Simulation summary

We ran PBEsol + spin-orbit coupling on BaSn [Cmcm, orthorhombic] and found that its temperature coefficient of resistivity at 300 K is 0.34 % per K, its specific electrical resistance at 77 K is 15 μΩ cm, its resistivity of a 8 nm nanowire along the most favorable of the three axes at 300 K is 66 μΩ cm, its current-weighted electron mean free path at 300 K is 9.0 nm, its τ<sub>Drude</sub> (300 K) is 21 fs and its electronic thermal conductivity from the Wiedemann–Franz law at 300 K is 11 W/m·K. When Ni₄ErB [P6/mmm] is calculated with DFT-r2SCAN, the temperature coefficient of resistivity at 300 K is 0.38 % per K, the specific electrical resistance at 77 K is 2.8 μΩ cm, the resistivity of a 8 nm nanowire along the most favorable of the three axes at 300 K is 16 μΩ cm, the current-weighted electron mean free path at 300 K is 9.2 nm, the τ<sub>Drude</sub> (300 K) is 19 fs and the electronic thermal conductivity from the Wiedemann–Franz law at 300 K is 40 W/m·K. We ran DFT-r2SCAN on CaPt5 [P6/mmm] and found that its temperature coefficient of resistivity at 300 K is 0.34 % per K, its specific electrical resistance at 77 K is 3.6 μΩ cm, its resistivity of a 8 nm nanowire along the most favorable of the three axes at 300 K is 18 μΩ cm, its current-weighted electron mean free path at 300 K is 7.4 nm, its τ<sub>Drude</sub> (300 K) is 11 fs and its electronic thermal conductivity from the Wiedemann–Franz law at 300 K is 42 W/m·K. When Cu<sub>7</sub>Al [Fm-3m, cubic] is calculated with DFT-r2SCAN, the temperature coefficient of resistivity at 300 K is 0.37 % per K, the specific electrical resistance at 77 K is 0.52 μΩ cm, the resistivity of a 8 nm nanowire along the most favorable of the three axes at 300 K is 13 μΩ cm, the current-weighted electron mean free path at 300 K is 24 nm, the τ<sub>Drude</sub> (300 K) is 22 fs and the electronic thermal conductivity from the Wiedemann–Franz law at 300 K is 210 W/m·K. When Ca3Cu4Zn4 [I-43m] is calculated with DFT-r2SCAN, the temperature coefficient of resistivity at 300 K is 0.35 % per K, the specific electrical resistance at 77 K is 4.4 μΩ cm, the resistivity of a 8 nm nanowire along the most favorable of the three axes at 300 K is 50 μΩ cm, the current-weighted electron mean free path at 300 K is 10 nm, the τ<sub>Drude</sub> (300 K) is 16 fs and the electronic thermal conductivity from the Wiedemann–Franz law at 300 K is 30 W/m·K. We ran DFT-r2SCAN on Zr<sub>2</sub>InN [R-3m, rhombohedral] and found that its temperature coefficient of resistivity at 300 K is 0.40 % per K, its specific electrical resistance at 77 K is 3.8 μΩ cm, its resistivity of a 8 nm nanowire along the most favorable of the three axes at 300 K is 50 μΩ cm, its current-weighted electron mean free path at 300 K is 6.5 nm, its τ<sub>Drude</sub> (300 K) is 10 fs and its electronic thermal conductivity from the Wiedemann–Franz law at 300 K is 24 W/m·K. We ran DFT-r2SCAN on Nb4NiSi [P4/mcc] and found that its temperature coefficient of resistivity at 300 K is 0.37 % per K, its specific electrical resistance at 77 K is 13 μΩ cm, its resistivity of a 8 nm nanowire along the most favorable of the three axes at 300 K is 67 μΩ cm, its current-weighted electron mean free path at 300 K is 2.0 nm, its τ<sub>Drude</sub> (300 K) is 6.9 fs and its electronic thermal conductivity from the Wiedemann–Franz law at 300 K is 7.9 W/m·K. When Cu3Au-type Mg<sub>3</sub>In is calculated with DFT-r2SCAN, the temperature coefficient of resistivity at 300 K is 0.36 % per K, the specific electrical resistance at 77 K is 1.1 μΩ cm, the resistivity of a 8 nm nanowire along the most favorable of the three axes at 300 K is 18 μΩ cm, the current-weighted electron mean free path at 300 K is 16 nm, the τ<sub>Drude</sub> (300 K) is 13 fs and the electronic thermal conductivity from the Wiedemann–Franz law at 300 K is 120 W/m·K. We ran DFT-r2SCAN on LaRhGe<sub>2</sub> [Cmcm, orthorhombic] and found that its temperature coefficient of resistivity at 300 K is 0.35 % per K, its specific electrical resistance at 77 K is 5.8 μΩ cm, its resistivity of a 8 nm nanowire along the most favorable of the three axes at 300 K is 29 μΩ cm, its current-weighted electron mean free path at 300 K is 5.0 nm, its τ<sub>Drude</sub> (300 K) is 7.4 fs and its electronic thermal conductivity from the Wiedemann–Franz law at 300 K is 24 W/m·K. When TaRu<sub>3</sub> [I4/mmm, tetragonal] is calculated with PBEsol + spin-orbit coupling, the temperature coefficient of resistivity at 300 K is 0.36 % per K, the specific electrical resistance at 77 K is 3.2 μΩ cm, the resistivity of a 8 nm nanowire along the most favorable of the three axes at 300 K is 26 μΩ cm, the current-weighted electron mean free path at 300 K is 3.9 nm, the τ<sub>Drude</sub> (300 K) is 6.6 fs and the electronic thermal conductivity from the Wiedemann–Franz law at 300 K is 35 W/m·K. We ran DFT-r2SCAN on D022 TaNi3 [I4/mmm] and found that its temperature coefficient of resistivity at 300 K is 0.37 % per K, its specific electrical resistance at 77 K is 1.2 μΩ cm, its resistivity of a 8 nm nanowire along the most favorable of the three axes at 300 K is 20 μΩ cm, its current-weighted electron mean free path at 300 K is 15 nm, its τ<sub>Drude</sub> (300 K) is 27 fs and its electronic thermal conductivity from the Wiedemann–Franz law at 300 K is 76 W/m·K. When Y2ScRuGa3Ge2 [Amm2] is calculated with DFT-r2SCAN, the temperature coefficient of resistivity at 300 K is 0.36 % per K, the specific electrical resistance at 77 K is 10 μΩ cm, the resistivity of a 8 nm nanowire along the most favorable of the three axes at 300 K is 78 μΩ cm, the current-weighted electron mean free path at 300 K is 6.6 nm, the τ<sub>Drude</sub> (300 K) is 18 fs and the electronic thermal conductivity from the Wiedemann–Franz law at 300 K is 10 W/m·K. We ran PBEsol + spin-orbit coupling on ordered Hf<sub>0.5</sub>Zr<sub>0.5</sub>C [R-3m, rhombohedral] and found that its temperature coefficient of resistivity at 300 K is 0.52 % per K, its specific electrical resistance at 77 K is 0.93 μΩ cm, its resistivity of a 8 nm nanowire along the most favorable of the three axes at 300 K is 58 μΩ cm, its current-weighted electron mean free path at 300 K is 25 nm, its τ<sub>Drude</sub> (300 K) is 32 fs and its electronic thermal conductivity from the Wiedemann–Franz law at 300 K is 48 W/m·K. We ran PBEsol + spin-orbit coupling on BiCu3Se4 [I-42m] and found that its temperature coefficient of resistivity at 300 K is 0.35 % per K, its specific electrical resistance at 77 K is 19 μΩ cm, its resistivity of a 8 nm nanowire along the most favorable of the three axes at 300 K is 110 μΩ cm, its current-weighted electron mean free path at 300 K is 3.1 nm, its τ<sub>Drude</sub> (300 K) is 8.7 fs and its electronic thermal conductivity from the Wiedemann–Franz law at 300 K is 8.2 W/m·K. We ran DFT-r2SCAN on NiB [Cmcm] and found that its temperature coefficient of resistivity at 300 K is 0.44 % per K, its specific electrical resistance at 77 K is 0.84 μΩ cm, its resistivity of a 8 nm nanowire along the most favorable of the three axes at 300 K is 21 μΩ cm, its current-weighted electron mean free path at 300 K is 12 nm, its τ<sub>Drude</sub> (300 K) is 19 fs and its electronic thermal conductivity from the Wiedemann–Franz law at 300 K is 75 W/m·K. When CaZnSn [P6<sub>3</sub>mc, hexagonal] is calculated with PBEsol + spin-orbit coupling, the temperature coefficient of resistivity at 300 K is 0.35 % per K, the specific electrical resistance at 77 K is 4.9 μΩ cm, the current-weighted electron mean free path at 300 K is 26 nm, the τ<sub>Drude</sub> (300 K) is 38 fs, the electronic thermal conductivity from the Wiedemann–Franz law at 300 K is 27 W/m·K and the plasma energy ħω_p is 2.2 eV. We ran DFT-r2SCAN on LaRhIr [Imma] and found that its temperature coefficient of resistivity at 300 K is 0.35 % per K, its specific electrical resistance at 77 K is 7.5 μΩ cm, its resistivity of a 8 nm nanowire along the most favorable of the three axes at 300 K is 60 μΩ cm, its current-weighted electron mean free path at 300 K is 6.5 nm, its τ<sub>Drude</sub> (300 K) is 13 fs and its electronic thermal conductivity from the Wiedemann–Franz law at 300 K is 19 W/m·K. When IrAuSn<sub>2</sub> [P-3m1, trigonal] is calculated with PBEsol + spin-orbit coupling, the temperature coefficient of resistivity at 300 K is 0.34 % per K, the specific electrical resistance at 77 K is 3.1 μΩ cm, the resistivity of a 8 nm nanowire along the most favorable of the three axes at 300 K is 20 μΩ cm, the current-weighted electron mean free path at 300 K is 8.0 nm, the τ<sub>Drude</sub> (300 K) is 8.8 fs and the electronic thermal conductivity from the Wiedemann–Franz law at 300 K is 50 W/m·K. We ran DFT-r2SCAN on IrTe2 [C2/m] and found that its temperature coefficient of resistivity at 300 K is 0.35 % per K, its specific electrical resistance at 77 K is 5.3 μΩ cm, its resistivity of a 8 nm nanowire along the most favorable of the three axes at 300 K is 62 μΩ cm, its current-weighted electron mean free path at 300 K is 20 nm, its τ<sub>Drude</sub> (300 K) is 37 fs and its electronic thermal conductivity from the Wiedemann–Franz law at 300 K is 24 W/m·K. When SnNbS<sub>2</sub> [P6<sub>3</sub>/mmc, hexagonal] is calculated with DFT-r2SCAN, the temperature coefficient of resistivity at 300 K is 0.36 % per K, the specific electrical resistance at 77 K is 6.6 μΩ cm, the resistivity of a 8 nm nanowire along the most favorable of the three axes at 300 K is 38 μΩ cm, the current-weighted electron mean free path at 300 K is 8.8 nm, the τ<sub>Drude</sub> (300 K) is 7.9 fs and the electronic thermal conductivity from the Wiedemann–Franz law at 300 K is 22 W/m·K. We ran DFT-r2SCAN on HfMo2 [Fd-3m] and found that its temperature coefficient of resistivity at 300 K is 0.37 % per K, its specific electrical resistance at 77 K is 1.6 μΩ cm, its resistivity of a 8 nm nanowire along the most favorable of the three axes at 300 K is 28 μΩ cm, its current-weighted electron mean free path at 300 K is 11 nm, its τ<sub>Drude</sub> (300 K) is 15 fs and its electronic thermal conductivity from the Wiedemann–Franz law at 300 K is 60 W/m·K. We ran DFT-r2SCAN on HfZr<sub>3</sub>N [Pm-3m, cubic] and found that its temperature coefficient of resistivity at 300 K is 0.37 % per K, its specific electrical resistance at 77 K is 4.8 μΩ cm, its resistivity of a 8 nm nanowire along the most favorable of the three axes at 300 K is 41 μΩ cm, its current-weighted electron mean free path at 300 K is 3.9 nm, its τ<sub>Drude</sub> (300 K) is 8.6 fs and its electronic thermal conductivity from the Wiedemann–Franz law at 300 K is 24 W/m·K. When La<sub>2</sub>Au<sub>3</sub>GaAl<sub>4</sub> [P-4m2, tetragonal] is calculated with DFT-r2SCAN, the temperature coefficient of resistivity at 300 K is 0.36 % per K, the specific electrical resistance at 77 K is 3.5 μΩ cm, the resistivity of a 8 nm nanowire along the most favorable of the three axes at 300 K is 30 μΩ cm, the current-weighted electron mean free path at 300 K is 8.4 nm, the τ<sub>Drude</sub> (300 K) is 11 fs and the electronic thermal conductivity from the Wiedemann–Franz law at 300 K is 38 W/m·K. We ran DFT-r2SCAN on La<sub>2</sub>Rh<sub>2</sub>In [P4/mbm, tetragonal] and found that its temperature coefficient of resistivity at 300 K is 0.34 % per K, its specific electrical resistance at 77 K is 30 μΩ cm, its resistivity of a 8 nm nanowire along the most favorable of the three axes at 300 K is 110 μΩ cm, its current-weighted electron mean free path at 300 K is 2.1 nm, its τ<sub>Drude</sub> (300 K) is 4.7 fs and its electronic thermal conductivity from the Wiedemann–Franz law at 300 K is 5.5 W/m·K. When Cu<sub>7</sub>Ag [Fm-3m, cubic] is calculated with DFT-r2SCAN, the temperature coefficient of resistivity at 300 K is 0.36 % per K, the specific electrical resistance at 77 K is 0.34 μΩ cm, the resistivity of a 8 nm nanowire along the most favorable of the three axes at 300 K is 11 μΩ cm, the current-weighted electron mean free path at 300 K is 35 nm, the τ<sub>Drude</sub> (300 K) is 30 fs and the electronic thermal conductivity from the Wiedemann–Franz law at 300 K is 340 W/m·K. We ran DFT-r2SCAN on NbO [Pm-3m] and found that its temperature coefficient of resistivity at 300 K is 0.39 % per K, its specific electrical resistance at 77 K is 2.1 μΩ cm, its resistivity of a 8 nm nanowire along the most favorable of the three axes at 300 K is 35 μΩ cm, its current-weighted electron mean free path at 300 K is 8.1 nm, its τ<sub>Drude</sub> (300 K) is 9.1 fs and its electronic thermal conductivity from the Wiedemann–Franz law at 300 K is 40 W/m·K. When pyrite-type SiP<sub>2</sub> is calculated with DFT-r2SCAN, the temperature coefficient of resistivity at 300 K is 0.44 % per K, the specific electrical resistance at 77 K is 1.4 μΩ cm, the resistivity of a 8 nm nanowire along the most favorable of the three axes at 300 K is 61 μΩ cm, the current-weighted electron mean free path at 300 K is 19 nm, the τ<sub>Drude</sub> (300 K) is 29 fs and the electronic thermal conductivity from the Wiedemann–Franz law at 300 K is 34 W/m·K. We ran PBEsol + spin-orbit coupling on Hf<sub>2</sub>C [Fd-3m, cubic] and found that its temperature coefficient of resistivity at 300 K is 0.40 % per K, its specific electrical resistance at 77 K is 3.4 μΩ cm, its resistivity of a 8 nm nanowire along the most favorable of the three axes at 300 K is 47 μΩ cm, its current-weighted electron mean free path at 300 K is 12 nm, its τ<sub>Drude</sub> (300 K) is 25 fs and its electronic thermal conductivity from the Wiedemann–Franz law at 300 K is 31 W/m·K. When ZrPtGa [P-62c, hexagonal] is calculated with PBEsol + spin-orbit coupling, the temperature coefficient of resistivity at 300 K is 0.35 % per K, the specific electrical resistance at 77 K is 32 μΩ cm, the resistivity of a 8 nm nanowire along the most favorable of the three axes at 300 K is 90 μΩ cm, the current-weighted electron mean free path at 300 K is 3.0 nm, the τ<sub>Drude</sub> (300 K) is 12 fs and the electronic thermal conductivity from the Wiedemann–Franz law at 300 K is 4.3 W/m·K. When ThRh<sub>2</sub> [P6<sub>3</sub>/mmc, hexagonal] is calculated with DFT-r2SCAN, the temperature coefficient of resistivity at 300 K is 0.34 % per K, the specific electrical resistance at 77 K is 11 μΩ cm, the resistivity of a 8 nm nanowire along the most favorable of the three axes at 300 K is 80 μΩ cm, the current-weighted electron mean free path at 300 K is 11 nm, the τ<sub>Drude</sub> (300 K) is 16 fs and the electronic thermal conductivity from the Wiedemann–Franz law at 300 K is 15 W/m·K. When V<sub>2</sub>C [Pbcn, orthorhombic] is calculated with DFT-r2SCAN, the temperature coefficient of resistivity at 300 K is 0.43 % per K, the specific electrical resistance at 77 K is 4.3 μΩ cm, the resistivity of a 8 nm nanowire along the most favorable of the three axes at 300 K is 61 μΩ cm, the current-weighted electron mean free path at 300 K is 4.4 nm, the τ<sub>Drude</sub> (300 K) is 15 fs and the electronic thermal conductivity from the Wiedemann–Franz law at 300 K is 15 W/m·K. We ran DFT-r2SCAN on SrIrP [P2<sub>1</sub>3, cubic] and found that its temperature coefficient of resistivity at 300 K is 0.38 % per K, its specific electrical resistance at 77 K is 5.9 μΩ cm, its resistivity of a 8 nm nanowire along the most favorable of the three axes at 300 K is 73 μΩ cm, its current-weighted electron mean free path at 300 K is 9.6 nm, its τ<sub>Drude</sub> (300 K) is 18 fs and its electronic thermal conductivity from the Wiedemann–Franz law at 300 K is 18 W/m·K.